Calculated properties

compound & method & concentration coefficient of the stacking fault energy (SFE) [mJ/m² per at.%] & solute-free stacking fault energy [mJ/m²] & volume change per solute atom [Å³] \\
\hline
titanium containing dissolved aluminum & r2SCAN & -15.318 & 349.498 & -2.361 \\
gold containing dissolved silver & r2SCAN & -0.065 & 32.428 & -0.352 \\
copper containing dissolved potassium & r2SCAN & -4.894 & 51.074 & 16.699 \\
gold containing dissolved potassium & r2SCAN & -3.348 & 32.428 & 11.055 \\
Tl in Ru & r2SCAN & -49.350 & 702.062 & 7.403 \\
ruthenium containing dissolved tellurium & r2SCAN & -44.210 & 702.062 & 6.179 \\
ruthenium containing dissolved rhodium & r2SCAN & -7.735 & 702.062 & 0.180 \\
gold containing dissolved lead & r2SCAN & -5.469 & 32.428 & 10.129 \\